Simulation summary

Compound, Space group, System, Theory, Remark, Result
w-aluminum nitride, -, "scandium substitutional on aluminum complexed with an yttrium substitutional on aluminum, charge -1, spin 1/2, about C1 symmetry, nucleus: Al with 4 N at 1.85 to 1.90 Å, 3.16 Å from the atom with the most spin", DD-PBE0 on HSE06 geometries, the isotropic part lacks core polarization, isotropic ²⁷Al hyperfine coupling a 24.9 MHz; axial ²⁷Al hyperfine coupling b (A∥ = a + 2b) 0.93 MHz
H atom adsorbed on Rh(211) at a CO precoverage of 5.6 nm⁻², -, 1.07 nm² cell, rev-vdW-DF2, this method missed its lab check on clean surfaces, formation energy (against H2(g)) -0.45 eV; change in adsorption energy from the clean surface (positive if weaker) 0.11 eV
rutile germania, "P42/mnm, No. 136", "aluminum substitutional on germanium complexed with an oxygen-site vacancy, charge 0, spin 1/2, about C2v symmetry, nucleus: Ge with 6 O at 1.87 to 1.91 Å, 3.42 Å from the atom with the most spin, mean of 4 alike", DFT-HSE06, this charge is never the stable one, quadrupole coupling eQVzz/h of ⁷³Ge 16.1 MHz; field-gradient asymmetry η 0.35; net spin on the atom (in its Voronoi cell) 0.005 electrons; net s spin on the atom (in its PAW sphere) 0.003 electrons; net p spin on the atom (in its PAW sphere) 0.002 electrons; net d spin on the atom (in its PAW sphere) 0.001 electrons
Ir(CH2CHCH2)3 on Ir(111) with 7.4 preadsorbed O atoms per nm², -, 1.61 nm² cell, optB88-vdW//rev-vdW-DF2, the same calculation in rev-vdW-DF2 missed its lab check on clean surfaces, adsorption energy (negative if bound) -1.46 eV
SiBr2I* → SiBrI* + Br* on the Mo/Si-terminated (110) surface of tetragonal MoSi2, -, -, optB88-vdW//rev-vdW-DF2, the same calculation in rev-vdW-DF2 missed its lab check, activation barrier from the adsorbed reactant 0.06 eV
"strontium- and tantalum-codoped Hf0.5Zr0.5O2, space group Pbcn (No. 60), cation-site fractions 3.12% Sr and 6.25% Ta", -, "stress-free, one quasi-random Zr15Hf14Ta2SrO64 cell", HSE06 on r2SCAN+rVV10 geometries, not checked against measurements, calculated band gap (counting any defect levels) 5.77 eV
Ge–N bond cleavage in GeF3-NH2 (a cluster model of an oxidized germanium nitride surface) by HF in aqueous solution, -, "3 further explicit waters, etchant at 1 mol/L, associative path", LC-ωPBE-D3(BJ)/SMD//B3LYP-D4, this method missed its lab check; the change with temperature is unreliable, "log10 of the Eyring rate per bond in s⁻¹ (80 °C, 1 mol/L of etchant) -1.3"
layered hexagonal (held flat) AlN with Ca on 16.7% of the cation sites and Ti on 16.7% of the cation sites, -, "clamped to the wurtzite phase's (0001) plane at +2% biaxial strain, one quasi-random Al32Ca8Ti8N48 cell", DFT-r2SCAN, not checked against measurements, lattice constant a 3.319 Å; lattice constant c 4.468 Å
a single Cu adatom on Pt(111) under 1.5% of biaxial compression, -, -, r2SCAN+rVV10, the program warned about an electronic state, distance to the nearest Pt atom (at the easiest hop's saddle) 2.41 Å; height above the clean surface's outermost atom (at the easiest hop's saddle) 1.88 Å; Bader charge (at the easiest hop's saddle) 0.41 e; magnitude of its Hirshfeld spin moment (at the easiest hop's saddle) 0.00 μB
a single Si adatom on Al(100), -, -, RPBE, not checked against measurements, adsorption energy from the free atom (negative if bound) -4.184 eV
"ZnO:P (P63mc, [P] = 1.2×10²¹ cm⁻³, 2.78% of Zn sites)", -, "periodic array of neutral dopants, at the undoped r2SCAN lattice, site symmetry m, no spin-orbit coupling", LAK on r2SCAN geometries, "not checked against measurements; another form is close in energy, and other methods may prefer it; one dopant per cell can't show mixed charge states", number of free electrons per dopant 1
individual Bi adatom on the Ru(0001) slab with all fcc sites occupied by H atoms, -, -, r2SCAN+rVV10, this method missed its lab check on barriers, hopping diffusion barrier in the easiest direction 0.999 eV
hydroxylated monoclinic ZrO2 (-111) facet with 4.5 μ-OH groups per nm², -, "C atom (in C7H10NZr; bonded to 3 H and N) of the adsorbed product of the step O-Zr(C5H5)(NMe2)2* → O-Zr(C5H5)(NMeCH2)* + HNMe2 (earlier: ZrCp(NMe2)3 binds at O-H and loses NMe2 as HNMe2), coverage 0.75 per nm²", r2SCAN ΔSCF on r2SCAN+rVV10 geometries, "its lab check passed, but had no case like this; the product may have lower forms", "core-level C 1s binding energy (from the vacuum level of the adsorbate-free surface, calibrated to one measured line) 290.06 eV"
alpha-Al2O3, R-3c, "La on Al's site next to Si on Al's site, in its lowest form at each charge", DFT-r2SCAN, the pair may not be bound; the supercell may bias an open shell's anisotropy; not checked against measurements, "lowest principal value of the elastic dipole (positive if it expands the crystal) (charge +2, Fermi level at the valence band top) 22.1 eV; middle principal value of the elastic dipole (positive if it expands the crystal) (charge +2, Fermi level at the valence band top) 24.2 eV; highest principal value of the elastic dipole (positive if it expands the crystal) (charge +2, Fermi level at the valence band top) 28.5 eV"
BuSH adsorbed on bare monoclinic HfO2(-111), -, "coverage 0.76 per nm², intact", RPBE-D3//r2SCAN+rVV10, not checked against measurements, adsorption energy (negative if bound) -1.15 eV
bixbyite indium(III) oxide, "Ia-3, No. 206", "rhenium substitutional on indium, on the In site with 6 O neighbours at a mean 2.19 Å, net spin 0 μB at charge +4 and 1 μB at charge +3", DD-r2SCAN, -, mass-weighted displacement ΔQ between the charge states (+4/+3) 1.74 amu^½ Å; largest displacement of an atom between the charge states (+4/+3) 0.10 Å